Computed values

Task: estimate the rev-vdW-DF2 result for tetragonal ordered Sr<sub>2.5</sub>Ca<sub>0.5</sub>Zn<sub>2</sub>(1 1 0) surface in P4/mmm (t<sub>film</sub> = 10.9 Å).
Answer: density of states within about 0.2 eV of the Fermi level 1.006 states/eV per atom

Q: What does r2SCAN+SOC give for the (010) surface of LaY5As6 in C2/m (6.2 Å film)?
A: The density of states within about 0.2 eV of the Fermi level is 0.412 states/eV per atom.

Task: estimate the HSE06 result for the (001) surface of LaNiGe2 in Cmcm (6.3 Å film).
Answer: density of states within about 0.2 eV of the Fermi level 0.544 states/eV per atom

Task: estimate the r2SCAN result for the (11-20) surface of NbPtCu in P-6m2 (4.3 Å film).
Answer: density of states within about 0.2 eV of the Fermi level 0.937 states/eV per atom

Task: estimate the TASK result for tetragonal Y<sub>2</sub>La<sub>3</sub>Mg(1 1 0) surface in P4/mmm (t<sub>film</sub> = 10.3 Å).
Answer: density of states within about 0.2 eV of the Fermi level 1.164 states/eV per atom

Q: What does WC give for tetragonal ordered Hf<sub>0.75</sub>Zr<sub>0.25</sub>Fe in P4/mmm (remark: doubtful)?
A: The density of states within about 0.2 eV of the Fermi level is 0.474 states/eV per atom.

Task: estimate the HSE06 result for tetragonal Al<sub>2</sub>AgMn(1 1 0) surface in P4/mmm (t<sub>film</sub> = 5.9 Å) (remark: doubtful).
Answer: density of states within about 0.2 eV of the Fermi level 0.378 states/eV per atom and spin polarisation near the Fermi level -41.02 %

Q: What does HSE06 give for the (11-20) surface of HfAgZn in P-6m2 (11.3 Å film)?
A: The density of states within about 0.2 eV of the Fermi level is 0.652 states/eV per atom.